DFT results

GaBAl4N6 [Cm] | HSE06 (remark: doubtful: it includes the strain energy of another functional's geometry) | ΔE_mix vs. Imm2 GaAl2N3 and Imm2 BAl2N3 27.68 meV/atom